Computed values

formula  symmetry  functional  remark  result
(110) Ruddlesden-Popper SrNdCoO4 surface  I4mm  r²SCAN  about 0.6 eV less on a face of like energy; 4f levels left out  depth of the conduction band minimum below the vacuum level in semilocal DFT 4.44 eV; depth of the valence band maximum below the vacuum level in semilocal DFT 4.98 eV
Pt2BiSb  P-6m2  r²SCAN  -  density ρ 13.61 g/cm3; formation energy ΔEcp relative to the most competing phases 22 meV per atom; atomisation energy per atom 4.39 eV per atom; D(EF) 0.46 per eV per atom